formula	symmetry	system	method	remark	result
Al3CuAg	P3m1, No. 156	Li_Ag, 1 out of 6	WC	-	near-Fermi-level density of states (DOS, window half-width ≈ 0.4 eV) 0.303 states/eV per atom
L12 FePd3	-	(111)-oriented surface, 11.2 Å thin film	DFT-LDA	doubtful: it includes the strain energy of another functional's geometry	surface energy σ 2.0 J/m2